DFT results

1. LaRh2Si2N (space group I4/mmm), P substituting for N, 1 in 5: DFT-r2SCAN unit-cell edge length a 4.050 Å, unit-cell parameter c 12.03 Å, average of the 2 shortest interatomic distances from the doping site 2.218 Å, volumetric strain based on volume per atom 3.693 %
2. Ni$_3$Pd$_4$TiGe$_4$ (space group P$\bar{4}$2m): DFT-PBEsol unit-cell edge length a 5.115 Å, unit-cell parameter c 6.411 Å, mass per unit volume 9.307 g/cm3, mean nearest-neighbour distance 2.426 Å, minimum interatomic distance 2.360 Å
3. Zn$_2$MgS$_3$ (space group I$\bar{4}$m2), arsenic-on-sulfur substitution ($\mathrm{As_{S}}$) (next to 4 Zn), 6.67% As: DFT-r2SCAN unit-cell edge length a 3.910 Å, unit-cell parameter c 16.33 Å, average of the 4 shortest interatomic distances from the doping site 2.431 Å, volumetric strain based on volume per atom 1.156 %
4. Ni$_3$CoGeSi$_3$ (space group Pmm2), gold-on-nickel substitution ($\mathrm{Au_{Ni}}$) (10-fold site), 1 in 12: DFT-r2SCAN unit-cell edge length a 3.227 Å, b-axis lattice constant 6.272 Å, unit-cell parameter c 4.722 Å, average of the 10 shortest interatomic distances from the doping site 2.579 Å, volumetric strain based on volume per atom 2.734 %
5. Pd$_2$Ta (space group Immm), silicon-on-palladium substitution ($\mathrm{Si_{Pd}}$), 1 in 18: DFT-r2SCAN unit-cell edge length a 2.840 Å, b-axis lattice constant 3.889 Å, unit-cell parameter c 8.408 Å, average of the 12 shortest interatomic distances from the doping site 2.790 Å, volumetric strain based on volume per atom -0.378 %
6. WNb$_5$C$_3$ (space group P3m1), zirconium-on-tungsten substitution ($\mathrm{Zr_{W}}$), 1 in 4: DFT-r2SCAN unit-cell edge length a 3.128 Å, unit-cell parameter c 14.86 Å, average of the 3 shortest interatomic distances from the doping site 2.258 Å, volumetric strain based on volume per atom 1.216 %
7. dreyerite (VBiO$_4$), tungsten-on-vanadium substitution ($\mathrm{W_{V}}$), 12.5% W: DFT-r2SCAN unit-cell edge length a 7.331 Å, unit-cell parameter c 6.503 Å, average of the 4 shortest interatomic distances from the doping site 1.773 Å, volumetric strain based on volume per atom 1.729 %
8. ZrBi$_2$SrO$_6$ (space group R3): DFT-HSE06 unit-cell edge length a 6.042 Å, unit-cell parameter c 15.38 Å
9. CdPb$_3$SSe$_3$, nanosheet: DFT-r2SCAN unit-cell edge length a 4.203 Å, b-axis lattice constant 8.451 Å, separation of the outermost nuclei along the surface normal 3.261 Å
10. SnAg$_2$Ba$_5$ (space group Fmmm), palladium-on-silver substitution ($\mathrm{Pd_{Ag}}$), 1 in 8: DFT-r2SCAN unit-cell edge length a 12.73 Å, b-axis lattice constant 12.78 Å, unit-cell parameter c 16.01 Å, average distance from the dopant atom to the nearest neighboring atom 2.877 Å, volumetric strain based on volume per atom -0.965 %
11. ZnIr$_5$Ta$_4$ (space group P4/mmm): DFT-r2SCAN unit-cell edge length a 2.901 Å, unit-cell parameter c 18.33 Å, mass per unit volume 18.84 g/cm3, mean nearest-neighbour distance 2.735 Å, minimum interatomic distance 2.644 Å
12. Ga$_2$ZnS$_4$ (space group P$\bar{4}$2m), gold-on-zinc substitution ($\mathrm{Au_{Zn}}$), 1 in 4: DFT-r2SCAN unit-cell edge length a 5.175 Å, unit-cell parameter c 5.495 Å, average of the 4 shortest interatomic distances from the doping site 2.450 Å, volumetric strain based on volume per atom 1.483 %
13. ordered Ge$_{0.75}$Si$_{0.25}$ (space group R3m), aluminum-on-germanium substitution ($\mathrm{Al_{Ge}}$) (site 1 of 6), 1 in 24: DFT-r2SCAN unit-cell edge length a 3.964 Å, unit-cell parameter c 39.01 Å, average of the 4 shortest interatomic distances from the doping site 2.442 Å, volumetric strain based on volume per atom 0.315 %
14. Co4Pt3 (space group I4/mmm): DFT-r2SCAN unit-cell edge length a 2.673 Å, unit-cell parameter c 25.23 Å, mass per unit volume 15.12 g/cm3, mean nearest-neighbour distance 2.528 Å, minimum interatomic distance 2.447 Å
15. ordered Si$_{0.5}$Ge$_{2.5}$N$_4$ (space group Pm): DFT-r2SCAN unit-cell edge length a 7.965 Å, b-axis lattice constant 3.052 Å, unit-cell parameter c 7.980 Å
16. wurtz-kesterite ZnLi$_2$GeSe$_4$, nickel-on-lithium substitution ($\mathrm{Ni_{Li}}$) (site 1 of 2), 1 in 8: DFT-HSE06 unit-cell edge length a 6.600 Å, b-axis lattice constant 6.902 Å, unit-cell parameter c 10.50 Å, average of the 4 shortest interatomic distances from the doping site 2.467 Å, volumetric strain based on volume per atom -1.081 %
17. gamma-Ni$_2$SiO$_4$, sodium-on-nickel substitution ($\mathrm{Na_{Ni}}$), 1 in 16: DFT-r2SCAN unit-cell edge length a 8.048 Å, average of the 6 shortest interatomic distances from the doping site 2.183 Å, volumetric strain based on volume per atom 0.229 %
18. CoTlF$_6$ (space group R$\bar{3}$), zinc-on-cobalt substitution ($\mathrm{Zn_{Co}}$), 1 in 4: DFT-r2SCAN unit-cell edge length a 5.122 Å, unit-cell parameter c 14.35 Å, average of the 6 shortest interatomic distances from the doping site 2.010 Å, volumetric strain based on volume per atom 1.196 %
19. Mn2Fe3 (space group P4/mmm): DFT-r2SCAN (remark: doubtful: the cells may be in different spin or electronic states, so their differences needn't come from the stated change) unit-cell edge length a 2.534 Å, unit-cell parameter c 19.45 Å
20. Nb2MoAl9 (space group C2/m), Zn substituting for Al (site 5 of 5), 1 in 27: DFT-r2SCAN unit-cell edge length a 9.289 Å, b-axis lattice constant 3.854 Å, unit-cell parameter c 11.35 Å, average of the 12 shortest interatomic distances from the doping site 2.811 Å, volumetric strain based on volume per atom -0.240 %
21. Sn$_2$GaInSr$_3$ (space group Imm2): DFT-r2SCAN unit-cell edge length a 4.545 Å, b-axis lattice constant 4.979 Å, unit-cell parameter c 20.16 Å, mass per unit volume 4.986 g/cm3, mean nearest-neighbour distance 3.027 Å, average distance between Sr and its 7 nearest neighbours 3.509 Å
22. ordered SrHf$_{0.5}$Ti$_{0.5}$O$_3$ (space group C2/m), tin-on-titanium substitution ($\mathrm{Sn_{Ti}}$), 1 in 4: DFT-HSE06 unit-cell edge length a 9.804 Å, b-axis lattice constant 5.674 Å, unit-cell parameter c 5.695 Å, average of the 6 shortest interatomic distances from the doping site 2.032 Å, volumetric strain based on volume per atom 1.367 %
23. ordered Hf$_2$Ge$_{0.5}$Si$_{0.5}$ (space group I422): DFT-r2SCAN unit-cell edge length a 6.567 Å, unit-cell parameter c 5.226 Å, mass per unit volume 12.01 g/cm3, mean nearest-neighbour distance 2.740 Å, minimum interatomic distance 2.613 Å
24. Chevrel phase Mo$_6$CaSe$_8$, tellurium-on-selenium substitution ($\mathrm{Te_{Se}}$) (next to 1 Ca and 3 Mo), 1 in 16: DFT-r2SCAN unit-cell edge length a 9.618 Å, unit-cell parameter c 12.06 Å, average of the 4 shortest interatomic distances from the doping site 2.747 Å, volumetric strain based on volume per atom 1.354 %